monoclinic HfO2 (P21/c), Be on Hf's site, charge -2, Be relaxed off the site, like an interstitial beside a vacancy, no free-carrier scattering, 1e20 defects/cm³, averaged over directions | HSE06 (partly with r2SCAN force constants) + T-matrix and Boltzmann transport (remark: the same calculation in r2SCAN missed its lab check on dopants that give free carriers; the defect's scattering is probably a little low; the host's anharmonic force constants fit less well than usual) | κ<sub>lat</sub> at 300 K with the defect modeled as a pure force-constant perturbation 9.06 W/m·K
OH-terminated amorphous Al<sub>2</sub>O<sub>3</sub> (7.2 OH nm⁻²), inhibitor layer of 1-hexyne (bound by BuCCH + H* → C6H11*), surface cell area 1.11 nm² | ωB97M-V//r2SCAN+rVV10 (remark: r2SCAN+rVV10 missed its lab check on layers' densities and losses; one patch of a glass that a learned potential made; sensitive to the site; the slab has a lower form; this layer may not form) | reaction energy per molecule for raising the grafting density from 0 to 0.9 nm⁻² -2.01 eV | reaction energy per molecule for raising the grafting density from 0.9 to 1.8 nm⁻² -1.96 eV | reaction energy per molecule for raising the grafting density from 1.8 to 2.7 nm⁻² -1.72 eV | reaction energy per molecule for raising the grafting density from 2.7 to 3.6 nm⁻² -1.75 eV | reaction energy per molecule for raising the grafting density from 3.6 to 4.5 nm⁻² -1.42 eV
the reaction NH3* + O* → NH2* + OH* on Mo(321) | RPBE//rev-vdW-DF2 (remark: a lower minimum lies just before the saddle) | E<sub>TS</sub> − E<sub>IS</sub>, with the reactants adsorbed separately as the initial state 0.61 eV
bare Mo(110) versus bare amorphous HfO2, initial uptake of MoCl5 after the inhibitor (dimethylamino)trimethylsilane (100 Pa; a full layer wherever it stays), precursor pressure at the surface 10 Pa | transition-state theory on rev-vdW-DF2//r2SCAN+rVV10 (no better than guessing on published processes) (remark: this method missed its lab check on sticking probabilities; first steps on ideal surfaces, not a film's selectivity; one patch of a glass that a learned potential made; this approach missed its lab check on selectivity; uptake on Mo(110) may be too high; uptake on bare HfO2 may be too high) | log10 of the uptake rate on Mo(110) over that on bare HfO2 (250 °C) 0.0 | log10 of the uptake rate on Mo(110) over that on bare HfO2 (400 °C) 0.0 | log10 of the uptake rate on Mo(110) over that on bare HfO2 (550 °C) 0.0
gas-phase DEA reaction SiFI + e⁻ → SiF + I⁻ | PBE0-D3(BJ)//ωB97X-D3(BJ) (remark: not checked against measurements) | thermodynamic threshold energy at 0 K 0.15 eV
amorphous InGaZnO<sub>4</sub>, O atom (bonded to 3 In and 1 Zn; 3.76 Å from the defect) at interstitial H (charge -1; as a hydroxyl; nearest metals Zn at 2.4 Å, Zn at 2.6 Å, In at 2.8 Å, In at 2.8 Å and In at 2.9 Å) | LAK on r2SCAN geometries (remark: such values missed their lab check; a learned potential made the glass; it may ionize in a larger cell; metals trap two of the electrons, and in HSE06 such forms are almost never as stable as charge +1) | C_Q(¹⁷O) 3.70 MHz
CaGeHNi (P4/nmm, #129), structure optimized with r2SCAN | r2SCAN + spin-orbit coupling + Boltzmann transport with a constant relaxation time (remark: the same calculation in r2SCAN missed its lab check on Hall coefficients for a constant mean free path; so anisotropic that a polycrystal's value can lie far from the mean) | ordinary Hall effect (OHE) coefficient in a weak a-axis magnetic field at 295 K (negative for electrons) 1.96 ×10⁻¹⁰ m³/C | ordinary weak-field Hall coefficient at 295 K with the field along the c axis (negative for electron-like carriers) -0.954 ×10⁻¹⁰ m³/C | orientation-averaged normal Hall coefficient at 295 K (low field, negative for n-type conduction) 0.985 ×10⁻¹⁰ m³/C
hydroxylated α-cristobalite SiO<sub>2</sub>(101) (single silanols, 4.9 OH/nm²), C atom (in C6H19AlN3; bonded to 3 H and N; C-N 1.44 Å; one of 4 alike) of reacted Al(NMe2)3 (turned into C6H19AlN3 (with H from the slab, on O)), adsorbate coverage of 0.61 per nm² | r2SCAN on r2SCAN+rVV10 geometries (remark: other products may be lower) | Q<sub>Bader</sub> of C (ground state) 0.45 e | atoms-in-molecules (AIM) charge on C with the core vacancy present and its charge counted -0.72 e | Bader electrons gained by the adsorbate upon core-hole creation (overestimates the charge transfer) 0.06 | peak-to-peak variation of the initial-state carbon 1s shift among like atoms 0.53 eV
rutile germania, Ge vacancy (V<sub>Ge</sub>), charge -2, spin 1, about Ci symmetry, nucleus: O with 3 Ge at 1.88 to 1.93 Å, 2.48 Å from the atom with the most spin, mean of 2 alike | hybrid DFT (HSE06) | smallest-magnitude principal value of the ¹⁷O hyperfine tensor -1.10 MHz | ¹⁷O HFC principal value A<sub>ii</sub> (second largest in magnitude) -1.42 MHz | ¹⁷O HFC principal value A<sub>ii</sub> (greatest in magnitude) -20.3 MHz | core-polarisation term of the isotropic ¹⁷O HFCC 5.08 MHz
Si(OEt)4 adsorbed on bare TiN(100), adsorbed without dissociation, 0.86/nm² | r2SCAN+rVV10 (remark: this method missed its lab check) | adsorption energy, negative when adsorption is favourable -2.10 eV
wurtzite AlN with Mg on 16.7% of the cation sites and Ti on 16.7% of the cation sites, (0001) film at +1% biaxial strain, one quasi-random Al32Mg8Ti8N48 cell, single domain | DFT-LDA (remark: the same calculation in r2SCAN+rVV10 missed its lab check) | d33,f (clamped film, out-of-plane) 12.10 pm/V
bare copper(111), H2O adsorbed on a full inhibitor layer of trichloro(propyl)silane (bound by Si(nPr)Cl3 → SiC3H7Cl2* + Cl*; 2.0 per nm²), 1.48 nm² supercell, gas pressure 10 Pa | transition-state theory on rev-vdW-DF2//r2SCAN+rVV10 (remark: r2SCAN+rVV10 missed its lab check on layers' densities and losses; includes a rearrangement of the surface) | log10 of the equilibrium site occupancy (fraction of sites) by the intact molecule at 250 °C, neglecting reactions -9.5
decomposition of surface-bound Rh(CH<sub>2</sub>CHCH<sub>2</sub>)(CO)<sub>2</sub> to surface-bound Rh(CH<sub>2</sub>CHCH)(CO)<sub>2</sub> and hydrogen adatom on Rh(111) | RPBE//rev-vdW-DF2 | E<sub>TS</sub> − E<sub>IS</sub>, with the adsorbed reactant as initial state 1.21 eV | energy of the activated complex relative to the reactant in the gas phase -0.42 eV
the gas-phase dissociative ionization e⁻ + CF3COMe → CF3C(O)CH2⁺ (rearranged) + H + 2 e⁻, parent molecule: 1,1,1-trifluoroacetone | B2GP-PLYP-D3(BJ)//ωB97X-D3(BJ) (remark: this method's mean absolute error is over its lab check's limit) | thermodynamic threshold energy at 0 K 13.68 eV
H-covered 4H-SiC(000-1) with bilayer steps, reaction Al(CH3)3(g) + H* → Al(CH3)2* + CH4(g) (exchange with a surface group; the two bonds swap partners) at a surface Si atom at a step's edge, 2.62 nm² cell | r2SCAN+rVV10 | length of the newly formed Al-Si bond in the product 2.46 Å
H/Si(001)-(2×1) with one Sb atom at the nearest like surface site not directly bonded to the active site, reaction H* + H* → H2(g) (recombinative desorption) at neighbouring atoms of two dimers in one row (Si-H and Si-H), H-free Sb, 2.36 nm² cell | ωB97M-V//r2SCAN+rVV10 (remark: r2SCAN+rVV10 missed its lab check on barriers) | energy barrier 2.84 eV | backward barrier from the adsorbed products 0.17 eV | ΔE‡_overall, largest rise from any state to a subsequent one, desorption step included 2.84 eV